With r²SCAN+rVV10, we obtain for single Zr atom on free-standing ML 1T-ZrS2 with a top-bottom S vacancy pair at the shortest possible separation (remark: not checked against measurements; the empty opening is metastable; assumes that the spin changes freely) a ΔE‡ for passage through the sheet, relative to the landing site of 1.93 eV and a through-sheet diffusion barrier from the deepest site of 2.34 eV.
Calculations on an O atom (neighbours Ga at 1.81 Å (which has 4 O), Ga at 1.82 Å (4 O)) in amorphous multicomponent oxide with In, Ga and Zn cations in a mole ratio of 1:3:2 (defect-free, melt-quenched sample 5, broadened by 1 eV, energy scale aligned to the experimental peak of ZnO) with r²SCAN with half a core hole (remark: such values missed their lab check; a learned potential made the glass) yield an O K-edge absorption onset at a cross section of 0.25 Mb of 531.75 eV, a centre of gravity of the oxygen K-edge X-ray absorption spectrum over 528–548 eV of 538.66 eV, an O K-edge XAS peak position (1st of 3 peaks) of 535.8 eV, an O K-edge absorption peak energy (2nd of 3 peaks) of 542.0 eV and an E_peak (O K-edge absorption, peak 3 of 3) of 545.2 eV.
Calculations on the reaction Co(iPr-amd)2* → Co(CH3CH(CH2)NC(CH3)NCH(CH3)CH3)(iPr-amd)* + H* on Co/Si-terminated CoSi(100) precovered with 5.1 Cl per nm² (1.56 nm² cell, iPr-amd: N,N'-diisopropylacetamidinate) with optB88-vdW//rev-vdW-DF2 (remark: the same calculation in rev-vdW-DF2 missed its lab check on clean surfaces' barriers; the surface itself rearranges; the layer rearranges into a higher form than its reference, and a lower one may exist) yield a transition-state level on the energy profile, with the gas-phase reactant as zero of -0.61 eV.
Calculations on an O atom (bonded to 4 In; to 3 In without the defect; 3.00 Å from the defect) at an O vacancy holding one H (charge +1; as H on metal; the missing O was bonded to 3 In; nearest metals In at 1.9 Å, In at 2.1 Å, In at 2.3 Å, In at 3.1 Å and Ga at 3.3 Å) in amorphous In-Ga-Zn oxide (In:Ga:Zn = 2:1:1) with HSE06 on r²SCAN geometries (remark: such values missed their lab check; a learned potential made the glass) yield a ¹⁷O quadrupolar coupling constant C_Q of 3.99 MHz.
Calculations on a single silicon atom on a pristine suspended single-layer 1H-WS2 membrane (at its landing site) with r²SCAN+rVV10 yield a highest harmonic vibrational frequency of the guest (sheet fixed) of 281 cm^-1.
Calculations on the first transition state in the aqueous cleavage of the Si-N bond of SiH(OH)2-NHSiH3 (a cluster model of silicon nitride) by F⁻ with NH4⁺ (3 further explicit waters, etchant at 1 mol/L, its parts already together, associative path; at this point: Si-F forms) with B3LYP-D4/C-PCM yield an internuclear distance of the scissile Si–N bond to the leaving group of 1.739 Å, an imaginary frequency magnitude of 79 cm^-1, an incipient Si–F bond length of 2.268 Å and a forming bond–leaving group bond angle of 80 °.
With harmonic transition-state theory on rev-vdW-DF2, we obtain for the elementary step (CH3)3CNH2* → CH3C(CH2)(CH3)NH2* + H* on CH2CHCH2-covered Ir(111) with 2.9 preadsorbed CH2CHCH2 per nm² (cell cross-section 1.03 nm^2) (remark: this method missed its lab check on clean surfaces' barriers; may be too fast, as any rise to the separated fragments isn't counted) a log10(k_1/s⁻¹), forward step, T = 200 °C of 5.9, a log10(k_1/s⁻¹), forward step, T = 300 °C of 7.0 and a log10(k_1/s⁻¹), forward step, T = 400 °C of 7.8.
Calculations on the Si–C bond-breaking reaction between H2O and the organosilicate low-k model compound Si(OH)3-CH3 in the aqueous phase (no further explicit waters, etchant at 1 mol/L, direct path with no adduct) with ωB97M-V/SMD//B3LYP-D4 (remark: this method missed its lab check) yield a ΔE‡_elec(gas) contribution to ΔG‡ (25 °C) of 158.5 kJ mol⁻¹, a continuum solvation component of the Gibbs free energy barrier at 25 °C of 21.6 kJ mol⁻¹, a ΔZPVE term in ΔG‡ (25 °C) of 2.1 kJ mol⁻¹, a thermal enthalpy contribution to ΔG‡ at 25 °C of -5.4 kJ mol⁻¹ and a −TΔS contribution to ΔG‡ at 25 °C of 33.6 kJ mol⁻¹.
Calculations on interstitial O near the interface of amorphous HfO2 on amorphous InGaZnO4 (0.8 Å into the amorphous InGaZnO4 from interface 2, bonded to 1 Hf + 1 In + 1 O at charge +1, bonded to 1 Ga + 2 Hf at charge -2) with HISS (remark: one site in one model; shallow levels aren't counted; includes a wider rearrangement of the stack) yield a stable charge state at the VBM of amorphous InGaZnO4 of 1 e and a q at E_F = E_CBM of amorphous InGaZnO4 of -2 e.
Calculations on a complex of a Sc-site vacancy and a F interstitial (V_Sc–F_i) in cubic Al3Sc [Pm-3m, no. 221] with r²SCAN + defect scattering theory (remark: not checked against measurements) yield a residual resistivity increase per at.% of defects, dilute limit of 22.2 μΩ cm per at.%.
With HSE06-D3//r²SCAN+rVV10, we obtain for Zr(NMe2)4 adsorbed on hydroxylated β-Ga2O3(010), with 5.8 terminal OH and 5.8 bridging OH per nm² (molecular adsorbate, areal density 0.73 nm⁻²) (remark: not checked against measurements; at best metastable, as a reacted form is lower in r2SCAN+rVV10) an adsorbate binding energy E_b (more negative = stronger binding) of -1.80 eV.
Calculations on a P-site vacancy (VP) in zinc-blende GaP [F-43m, no. 216] (M_tot = 0 μ_B at q = -1, M_tot = 1 μ_B at q = -2) with DD-r²SCAN (remark: one charge is never the lowest (negative U); such values missed their lab check) yield a spectral width of the emission at T = 0 K (h⁺ capture, initial q = -2) of 0.18 eV.
With r²SCAN on HSE06 geometries, we obtain for C on Si's site next to Mg on Si's site in 4H-SiC [P63mc] (4H polytype, charge 0, spin 1, on the hexagonal site of Si and the quasi-cubic site of Si, about C1 symmetry, nucleus: Si with 4 C at 1.82 to 1.89 Å, 1.86 Å from the atom with the most spin) (remark: the ground state is unsure; the isotropic part lacks core polarization) a ²⁹Si isotropic hf coupling (A_xx + A_yy + A_zz)/3 of 21.3 MHz and an A_dip(²⁹Si) (A∥ = A_iso + 2A_dip) of 0.32 MHz.
Calculations on wurtzite AlN with Mg on 8.33% of the cation sites and Hf on 8.33% of the cation sites ((0001) film at 0% biaxial strain, one quasi-random Al40Mg4Hf4N48 cell, lowest unconstrained path found for polarization reversal in 48 formula units) with r²SCAN+rVV10 (remark: not checked against measurements) yield an energy barrier to polarisation reversal, ΔE_b of 81.3 meV per formula unit.
Calculations on a 6-atom Mg cluster on the bare ZrN(100) surface (unreacted adsorbed state) with r²SCAN+rVV10 (remark: this method missed its lab check; a larger cell may hold a lower, longer shape; the program warned about an electronic state) yield an energy change on going from the flat-lying to the heaped or upright form of 1.39 eV.
With LDA on r²SCAN+rVV10 geometries, we obtain for a shorted capacitor of wurtzite AlN (0001) between Ti-ended TiN(111) electrodes (8 cation planes thick, rock-salt TiN strained to fit the film, abrupt single-domain model, with 1 N added for each outermost cation at its top interface, at the top electrode) (remark: the same calculation in r2SCAN+rVV10 missed its lab check; an electrode reconstructed; includes any change in the interface's bonding) a ΔΦ_B for electrons (P away from electrode − P toward electrode) of 0.65 eV.
Calculations on Br2 adsorbed on bare monoclinic ZrO2(-111) (coverage 0.75 per nm², reacted: split into Br (on Zr) and Br (on O and Zr), 1 Br-Br bond opened) with r²SCAN+rVV10 (remark: not checked against measurements; other products may be lower) yield an adsorption energy with surface reaction, referenced to the gas-phase molecule (exothermic negative) of -1.18 eV.
Calculations on atomic Cl adsorbed on Al/Rh-terminated RhAl(110) precovered with 8.9 O per nm² (1.01 nm² cell) with rev-vdW-DF2 (remark: this method missed its lab check on clean surfaces; the surface itself rearranges; may include a further rebuilding of the surface) yield an adsorption energy ΔE_ads (exothermic negative) of -3.59 eV and a change in adsorption energy relative to the clean surface (positive = weaker binding) of -0.04 eV.
Calculations on the adsorbed product of the step O-H* + AlMe2Cl → O-AlMeCl* + CH4 on amorphous Ta2O5 surface at a coverage of 4.7 OH per nm² (0.79 nm⁻² coverage) with r²SCAN on r²SCAN+rVV10 geometries (remark: one small patch, and a learned potential made the glass; the surface is metastable, as it has a lower form; the product may have lower forms) yield an adsorbate-induced vacuum level shift relative to the adsorbate-free surface of 0.77 eV.
Calculations on polar orthorhombic (Pca2_1) Hf0.5Zr0.5O2, Mg on 3.12% of cation sites, compensating O vacancies on 1.56% of O sites, uncompensated O vacancies on 1.56% of O sites (σ = 0, single SQS configuration, Zr16Hf15MgO62) with r²SCAN (remark: not checked against measurements) yield a cell length a of 5.243 Å, a lattice constant b of 5.052 Å and a lattice parameter c of 5.084 Å.
With rev-vdW-DF2 on r²SCAN+rVV10 geometries, we obtain for a single C atom on freestanding 1L h-BN with one V_B defect (remark: barely checked against measurements) an energy of the deepest site relative to adsorption on the pristine sheet of -12.44 eV.
With r²SCAN+rVV10, we obtain for the reaction Zn-O + H2 → Zn-H + H-O of one molecule with one Zn-O bond in ZnSnO3 glass (single site picked for low TS energy, d(Zn–O) = 2.07 Å, attacked Zn coordination 4 O, leaving O coordination 3 Zn + 1 Sn, angles to the bond at that O = 97°, 111°, 125°) (remark: barely checked against measurements; a learned potential made the glass; probably about 0.2 eV too low, to judge by coupled cluster on molecules; the search is unsure in glasses with a metal; reducing the cations instead may be far more favourable; includes a lasting rearrangement of the glass) a ΔE‡ (relative to the separated gas molecule and glass) of 0.76 eV.
With RPBE ΔSCF on r²SCAN+rVV10 geometries, we obtain for a surface Ta atom (bonded to 5 N, and to N of the adsorbate; 0.6 Å below the adsorbate-free surface's top heavy atom; one of 3 alike) beside reacted Sn(NMe2)4 (split into C6H18N3Sn (on Ta) and C2H6N (on Ta)) on clean cubic TaN(100) in a distorted geometry (0.65 nm⁻² coverage) (remark: its lab check passed, but had no case like this; the thin slab distorts; the surface is metastable, as it has a lower form; the slab is probably too thin, so it may be 0.4 eV off; its calibration, in a metal, may not carry over; other products may be lower) a Ta 4f7/2 core-level binding energy (CLBE, Fermi-level reference, aligned to one measured peak) of 23.86 eV.
With ωB97M-V with measured sublimation enthalpies and rev-vdW-DF2's formation energy of the solid, we obtain for the reaction of gaseous MoCl5 with 39/4 SiH2I2(g) to give solid MoSi2, 5/4 SiCl4(g), 13/2 SiHI3(g) and 13/2 H2(g) (remark: this method missed its lab check) a reaction enthalpy at 298 K of -6.76 eV.
Calculations on the band of the In-O stretch of O bonded to In and Mo (2 modes per cell) at the reacting site after the step MoO2Cl2 → MoO2Cl* + Cl* on bare C-type In2O3(111) (supercell cross-section 1.8 nm²) with rev-vdW-DF2 (remark: such values missed their lab check in r2SCAN+rVV10; other bonds also changed, which the equation doesn't show; the product may have lower forms; less sure, as it couples to atoms that were held) yield a mean harmonic wavenumber weighted by IR intensity of 334 cm^-1.
Calculations on the aqueous cleavage of the Si-O bond of Si(OH)2F-OH by two HF (3 additional explicit water molecules, 1 M preassociated etchant, associative pathway) with DLPNO-CCSD(T)/CBS//B3LYP-D4 plus ωB97M-V/SMD solvation (remark: this method missed its lab check) yield an activation free energy at 25 °C (largest rise from the reactants or any earlier minimum) of 54.0 kJ mol⁻¹ and a lg(k/s⁻¹) per bond from Eyring theory at 25 °C and c(preassociated etchant) = 1 mol/L of 3.3.
Calculations on an O atom (bonded to 3 Ga at 1.83 to 1.95 Å) (the highest in coupling of 3 such) in amorphous indium-gallium oxide (1:5 In:Ga) (quenched, defect-free, sample ID 7) with r²SCAN with semicore states (remark: such values missed their lab check; a learned potential made the glass; the sign means little, as η is near 1) yield a ¹⁷O quadrupolar coupling constant C_Q of 5.70 MHz.
Calculations on an H atom (of a hydroxyl; nearest O at 0.978 and 2.05 Å; its O has In at 2.26 Å (which has 5 O), In at 2.27 Å (6 O), In at 2.37 Å (6 O)) at interstitial H (charge +1; as a hydroxyl; nearest metals In at 2.6 Å, In at 2.7 Å, In at 2.7 Å, In at 2.8 Å and In at 2.9 Å) in amorphous In-Zn oxide (In:Zn = 1:1) with LAK on r²SCAN geometries (remark: such values missed their lab check, which had only other elements; a learned potential made the glass) yield a ²H quadrupolar coupling constant (C_Q) of 0.258 MHz and a quadrupolar asymmetry of 0.03.
With r²SCAN, we obtain for an O atom (bonded to 1 Ga and 2 Zn; to 1 Ga and 3 Zn without the defect; 2.89 Å from the defect) at an O vacancy holding one H (charge +1; as H on metal; the missing O was bonded to 3 Ga; nearest metals Ga at 1.8 Å, Ga at 1.9 Å, Ga at 2.5 Å, Zn at 3.4 Å and Zn at 3.6 Å) in amorphous gallium-zinc oxide (1:2 Ga:Zn) (remark: such values missed their lab check; a learned potential made the glass; includes a lasting rearrangement of the glass) a ¹⁷O quadrupolar coupling constant C_Q of 5.76 MHz and a quadrupolar asymmetry of 0.29.
Calculations on an oxygen divacancy (VO–VO) in monoclinic InGaZnO4 [P2/m, no. 10] (Ga and Zn ordered in rows, charge +1, spin 1/2, on the O site with 3 In and 1 Zn at a mean 2.12 Å and the O site with 3 In and 1 Zn at a mean 2.12 Å, about C2h symmetry, nucleus: O with 1 Ga at 1.95 Å and 3 In at 2.18 to 2.26 Å, 2.18 Å from the atom with the most spin, mean of 4 alike) with HSE (remark: this charge is never the stable one) yield a Fermi contact hyperfine coupling a_iso of ¹⁷O of -21.1 MHz, an axial component of the ¹⁷O hyperfine tensor, (A∥ − A_iso)/2 of -4.60 MHz, a ¹⁷O quadrupolar coupling constant C_Q of -1.65 MHz, a η_EFG of 0.17, a spin density integrated over the atom's Voronoi cell of 0.026 electrons and a s-orbital spin population in the atom's PAW sphere of 0.003 electrons.
With HSE, we obtain for an O vacancy near the interface of amorphous HfO2 on amorphous In2O3 (3.7 Å into the amorphous In2O3 from interface 1, at a site bonded to 3 In) (remark: one site in one model; a metastable level; the glass itself may hold the carrier; this method missed its lab check; includes rebonding) a charge transition level above the a-In2O3 VBM for +1 → 0, at the fixed geometry of the initial charge state of 2.79 eV, an energy gained by relaxing the defect in charge state 0 from the geometry of charge state +1 of 1.12 eV, a charge transition level above the a-In2O3 VBM for 0 → +1, at the fixed geometry of the initial charge state of 0.45 eV, an energy gained by relaxing the defect in charge state +1 from the geometry of charge state 0 of 1.23 eV and a mass-weighted displacement ΔQ between charge states +1 and 0 of 18.5 amu^½ Å.
Calculations on the elementary step CH3CH2OH* → CH2CH2OH* + H* on CH3-covered Ru(0001) with 5.9 preadsorbed CH3 per nm² (cell cross-section 1.02 nm^2) with rev-vdW-DF2 (remark: this method missed its lab check on clean surfaces' barriers; it binds differently on the clean surface) yield a change in apparent activation energy relative to the clean surface, both measured from the gas phase of 0.55 eV.